Compound	Symmetry	System	Theory	Remark	Result
Ti3SiGe2	P63/mmc	-	HISS	-	density of states within about 0.4 eV of the Fermi level 0.208 states/eV per atom
CaPdPtGe2	Cmme	-	DFT (r2SCAN)	-	density of states within about 0.4 eV of the Fermi level 0.450 states/eV per atom
Ca2PtAu	Amm2	Na substituting for Ca (next to 4 Au and 3 Pt), 1 in 12	r2SCAN+SOC	-	density of states within about 0.4 eV of the Fermi level 0.352 states/eV per atom
TiTa4Mo	P-1	-	hybrid DFT (HSE06)	-	density of states within about 0.4 eV of the Fermi level 0.856 states/eV per atom
SrPd2Sb	Pnma	-	DFT-PBEsol	-	density of states within about 0.4 eV of the Fermi level 0.329 states/eV per atom; shear modulus (Hill average) 28.42 GPa; Young's modulus (Hill average) 76.66 GPa; Poisson's ratio (Hill average) 0.349; longitudinal speed of sound in a polycrystal 3.906 km/s; transverse speed of sound in a polycrystal 1.883 km/s
EuCuSb	P63/mmc	-	WC	doubtful: the average over energy may be far from the value at the Fermi level itself, and can even change the other way	density of states within about 0.4 eV of the Fermi level 2.109 states/eV per atom; spin polarisation near the Fermi level 95.87 %
Sr5Ga2Bi	Fmmm	Si on the Ga site, 1 in 8	HISS	-	density of states within about 0.4 eV of the Fermi level 0.635 states/eV per atom
InSnAu4Sb2Bi4	Pm	-	HSEsol	doubtful: this method may have relaxed the cell to another structure than the given one	density of states within about 0.4 eV of the Fermi level 0.334 states/eV per atom
BaZnIn6	P4/mmm	neutral Ba self-interstitial, 32-atom cell	DFT (r2SCAN)	-	density of states within about 0.4 eV of the Fermi level 0.314 states/eV per atom
Ti3AlC	Cmcm	neutral Al self-interstitial, 30-atom cell	DFT (r2SCAN)	-	density of states within about 0.4 eV of the Fermi level 0.618 states/eV per atom
Sc8BiSb5	I-4	Pb substituting for Sb (site 1 of 2), 1 in 10	AM05	-	density of states within about 0.4 eV of the Fermi level 0.959 states/eV per atom
Fe3Ge	Pm-3m	Si substituting for Fe, 1 in 24	DFT (r2SCAN)	-	density of states within about 0.4 eV of the Fermi level 0.587 states/eV per atom; spin polarisation near the Fermi level -27.84 %; net spin moment of the cell 54.39 μB; largest spin moment on one atom 2.717 μB
Ge2MnSe4	R-3m	Re on the Mn site, 1 in 4	DFT (r2SCAN)	-	density of states within about 0.4 eV of the Fermi level 0.315 states/eV per atom; spin polarisation near the Fermi level 31.48 %; net spin moment of the cell 13.16 μB; largest spin moment on one atom 4.125 μB
YAu8Al2	C2/m	Zr on the Y site, 1 in 4	DFT (r2SCAN)	-	density of states within about 0.4 eV of the Fermi level 0.280 states/eV per atom
Ta14AuS2	R-3	-	DFT-PBEsol	-	density of states within about 0.4 eV of the Fermi level 0.683 states/eV per atom
MnFeCo2	I-4m2	Ni on the Co site (site 2 of 2), 6.25% Ni	DFT (r2SCAN)	-	density of states within about 0.4 eV of the Fermi level 0.951 states/eV per atom; spin polarisation near the Fermi level -47.55 %; net spin moment of the cell 73.42 μB; largest spin moment on one atom 3.252 μB
La5Ag4Al	P4/mmm	Tl substituting for Al, 1 in 4	DFT-PBEsol	-	density of states within about 0.4 eV of the Fermi level 1.011 states/eV per atom
Sr3Sn5	Cmcm	-	LAK	-	density of states within about 0.4 eV of the Fermi level 0.374 states/eV per atom
ScPt2Zn	I4/mmm	-	OFR2	-	density of states within about 0.4 eV of the Fermi level 0.316 states/eV per atom
MnTi3C2As2	P3m1	neutral As self-interstitial, 32-atom cell	OFR2	-	density of states within about 0.4 eV of the Fermi level 0.428 states/eV per atom; spin polarisation near the Fermi level -5.21 %; net spin moment of the cell 6.823 μB; largest spin moment on one atom 2.201 μB
CaCu2Al2	I4/mmm	neutral Al monovacancy (4-fold site), 30-atom cell	hybrid DFT (HSE06)	-	density of states within about 0.4 eV of the Fermi level 0.402 states/eV per atom
Sc4InN3	P63/mmc	Zr on the Sc site (3-fold site), 1 in 24	DFT-PBEsol	-	density of states within about 0.4 eV of the Fermi level 0.270 states/eV per atom
PdNiSb	F-43m	Si on the Sb site, 1 in 8	TPSS	-	density of states within about 0.4 eV of the Fermi level 0.665 states/eV per atom
Sc6InS4	P21/m	neutral In interstitial, 44-atom cell	DFT-PBEsol	-	density of states within about 0.4 eV of the Fermi level 0.562 states/eV per atom
SrHf14Si9	P1	far pair	HISS	-	density of states within about 0.4 eV of the Fermi level 0.381 states/eV per atom
Fe5Co2Ni	I4/mmm	neutral Fe monovacancy (next to 8 Fe), 32-atom cell	DFT (r2SCAN)	-	density of states within about 0.4 eV of the Fermi level 0.617 states/eV per atom; spin polarisation near the Fermi level -54.24 %; net spin moment of the cell 73.3 μB; largest spin moment on one atom 3.140 μB
Cu2Al3	P-3m1	Zn on the Al site (6-fold site), 1 in 18	hybrid DFT (HSE06)	-	density of states within about 0.4 eV of the Fermi level 0.218 states/eV per atom
Mo2ZnO4	P-1	-	DFT-PBEsol	-	density of states within about 0.4 eV of the Fermi level 0.343 states/eV per atom
Ti3Fe4P4	Immm	Mo on the Ti site (6-fold site), 1 in 9	hybrid DFT (HSE06)	-	density of states within about 0.4 eV of the Fermi level 0.293 states/eV per atom
Ag2Cu7	R-3	Au on the Cu site (next to 6 Ag and 6 Cu), 1 in 28	DFT (LDA)	-	density of states within about 0.4 eV of the Fermi level 0.289 states/eV per atom
ordered Sn0.1875Ge0.0625Si0.75	Cm	neutral Sn monovacancy (next to 3 Si and 1 Sn), 32-atom cell	DFT (LDA)	-	density of states within about 0.4 eV of the Fermi level 0.158 states/eV per atom
hexagonal niobium diboride	-	neutral interstitial H, 24-atom cell	DFT-PBEsol	-	density of states within about 0.4 eV of the Fermi level 0.319 states/eV per atom